DFT results

At the HISS level, a free-standing 2D crystal of 4H-silver iodide [P63mc, No. 186] (1 monolayer) shows a calculated smallest direct gap of 3.553 eV and an orientationally averaged effective hole mass (harmonic average) of 0.531 m₀. Experimentally, bulk AgI (wurtzite, P63mc) has a band gap of 2.8 eV (300 K). At the DFT-r2SCAN level, a neutral Mn-on-Mg antisite defect (Mn(Mg)) (next to 12 Mg) in Mg14MnBi [P-6m2, No. 187] (cell size N_atoms = 32) shows a density of electronic states g(E) within roughly 0.4 eV on either side of the Fermi level of 0.442 states/eV per atom, a spin polarization near the Fermi level of -16.45 %, a total magnetization of the cell of 11.45 μ_B and a max. atomic spin moment m_s of 4.380 μ_B.